DFT results

TaNb5W2 (No. 139) was studied in HSE, where its computed band gap equals 0.00 eV.